Calculated properties

We ran optB88-vdW on a neutral Zr interstitial in Al4HfZr2C6 (R-3m) (52-atom cell, from the pure elements) (remark: doubtful: it includes the strain energy of another functional's geometry) and found that its defect formation energy is 1.70 eV. We ran r²SCAN on V$_\text{Au}$[0] (10-fold site) in Au$_7$AgGa$_2$Sb$_2$ (gold silver gallium antimonide) (I4/mmm) (relative to the pure elements, supercell of 24 atoms) and found that its defect formation energy is 0.64 eV.